DFT results

We ran r2SCAN+rVV10 on the reaction O-H* + O-Al(OMe)2* → (O)2Al(OMe)* + MeOH (later ligand exchange; following O-H* + Al(OMe)3 → O-Al(OMe)2* + MeOH; the grafted Al is bonded to one O and two OH of the surface) on hydroxylated Al2O3(0001) of the α phase, with 15.3 bridging OH groups per nm² (in-plane supercell area of 1.37 nm²) (remark: this method missed its lab check on barriers) and found that its reaction barrier is 0.37 eV, its reverse activation energy relative to the adsorbed products is 0.48 eV and its overall ΔE‡ including the desorption step (greatest rise from any state to any that follows it) is 0.75 eV.

When the etch step *ZnF + HF(g) → *ZnF-F + H (on 1 O), where F is shared with Zn and Zn (HF splitting its H-F bond) on fluorinated wurtzite ZnO(0001) at a bridging F density of 5.6 per square nanometre (initial-state d(Zn–O) = 1.93, 1.93, 1.94 Å, d(Zn–F) = 2.07 Å, 1.08 nm² surface cell) is calculated with HSE06-D3(BJ)//r2SCAN+rVV10 (remark: not checked against measurements; a barrierless path may exist; the polar slab has an unscreened field), the barrier height ΔE‡ above the adsorbed pre-reaction complex is 1.34 eV, the transition state energy ETS referenced to the free reactants is 0.39 eV and the activation energy of the reverse reaction is 0.51 eV.

When the etch step *HfF + HF(g) → *HfF-F + H (on 1 O), where F is shared with Hf (HF splitting its H-F bond; once the site has reacted with 1 HF) on amorphous HfO2 at zero adsorbate coverage (surface area of 1.19 nm² per cell) is calculated with rev-vdW-DF2//r2SCAN+rVV10 (remark: not checked against measurements; one patch of a glass that a learned potential made), the barrier height measured from the adsorbed state is 0.40 eV, the apparent activation barrier relative to the separated reactants is -0.09 eV and the Ea,rev is 0.22 eV.

We ran RPBE//r2SCAN+rVV10 on the etch step (*O)2SiF2 + HF(g) + NH3(g) → (*O)SiF3 + *OH + NH3(g) (HF breaking the Si-O back bond, with NH3 as the proton's relay; once the site has reacted with 1 HF) on α-cristobalite SiO2(101) with a single-silanol density of 4.9 × 10^14 cm⁻² (surface area of 1.63 nm² per cell) (remark: r2SCAN+rVV10 missed its lab check on barriers; a higher saddle may lie on the way) and found that its barrier height measured from the adsorbed state is 0.63 eV, its apparent activation barrier relative to the separated reactants is -0.29 eV, its activation energy of the reverse reaction, measured from an intermediate is 0.27 eV and its Ea,overall (largest rise from any state to a later one, incl. desorption) is 0.89 eV.

We ran rev-vdW-DF2//r2SCAN+rVV10 on the reaction O-GaEt2* + O3 → O-GaEt(CH2CH2-OOOH)* (oxidant's insertion; following O-H* + GaEt3 → O-GaEt2* + C2H6; the grafted Ga is bonded to one O and one OH of the surface) on hydroxylated β-Ga2O3(010) with 5.8 terminal and 5.8 bridging OH/nm² (A = 1.37 nm² per surface cell) (remark: not checked against measurements; a higher saddle may lie on the way; a lower path may exist; an electron probably moves on adsorption; one determinant describes ozone poorly; the surface has already gained unpaired spins) and found that its ΔE‡ (from the adsorbed state) is 0.81 eV.

We ran HSE06-D3(BJ)//r2SCAN+rVV10 on the reaction SiHCl2* → SiHCl* + Cl* (decomposition of an adsorbed fragment; the group's Cl moves to a surface Si atom that is bonded to its site, and its Si atom bonds to a surface Si atom that is bonded to its site) at neighbouring atoms of two dimers in one row (Si-SiHCl2 and Si-H) on clean Si(001)-(2×1) apart from the reaction site (A = 2.36 nm² per surface cell) (remark: r2SCAN+rVV10 missed its lab check on barriers; the reference surface isn't in its lowest form; the reference surface relaxed to a lower form) and found that its ΔE‡ is 1.05 eV and its reverse reaction barrier is 1.00 eV.

When the etch step *Zr + *OH + HBr(g) → *Zr-Br + H2O(g) (HBr turning OH into H2O; once the site has reacted with 1 HBr) on bare monoclinic ZrO2(001) slab (simulation cell of 1.07 nm²) is calculated with RPBE//r2SCAN+rVV10 (remark: not checked against measurements; a lower path may exist; the barrier may be largely the molecule's release from another site; the path doesn't form the gaseous product; the surface is metastable, as it has a lower form), the barrier height ΔE‡ above the adsorbed pre-reaction complex is 0.70 eV and the transition state energy ETS referenced to the free reactants is 0.82 eV.

We ran ωB97M-V//r2SCAN+rVV10 on the ligand transfer F* + BCl3 → Cl* + BFCl2, which hands Cl to a top Ba atom (originally bonded to 7 F) on BaF2 (111) (surface area of 1.48 nm² per cell) (remark: r2SCAN+rVV10 missed its lab check on barriers; a lower path may exist; the saddle may be that of another motion) and found that its barrier height measured from the adsorbed state is 0.49 eV, its apparent activation barrier relative to the separated reactants is -1.23 eV and its activation energy of the reverse reaction, measured from an intermediate is 0.13 eV.